Simulation summary

TaNb2WS2O6 [Cm] by optPBE-vdW (remark: doubtful: it includes the strain energy of another functional's geometry) → enthalpy of mixing ΔH_mix from the Imm2 end members TaNb2WS8 and TaNb2WO8 9.544 meV/atom